DFT results

orthorhombic F3LiNa2 [Immm, no. 71]
functional: PBE+D3(BJ)
remark: doubtful: the cell and its end members may not have kept one structure
ΔE_mix vs. Fm-3m LiF and Fm-3m NaF: 42.01 meV/atom